Calculations on the Ca–N complex (Ca_La–N_O) in rhombohedral LaAlO3 (R-3c, No. 167) (minimum-energy configuration at every charge state) with r2SCAN (remark: rough, as the host's stress is far from linear; depends on the cell's size; not checked against measurements) yield a pressure coefficient of the (+3/+2) charge transition level with respect to the valence band edge of -18 meV/GPa and a pressure coefficient of E_C − ε(+3/+2) of 12 meV/GPa.

With HSE06, we obtain for the Hf–Hf complex (Hf_La–Hf_La) in hexagonal La2O3 (minimum-energy configuration at every charge state) (remark: depends on the cell's size; its two charges lie on unlike sites or axes; not checked against measurements) a pressure coefficient of the (+2/0) charge transition level with respect to the valence band edge of 3 meV/GPa and a pressure coefficient of E_C − ε(+2/0) of 2 meV/GPa.

With r2SCAN, we obtain for the C–C complex (C_O–C_O) in alpha-quartz SiO2 (minimum-energy configuration at every charge state) (remark: depends on the cell's size; not checked against measurements) a pressure coefficient of the (0/-1) charge transition level with respect to the valence band edge of 36 meV/GPa and a pressure coefficient of E_C − ε(0/-1) of 57 meV/GPa.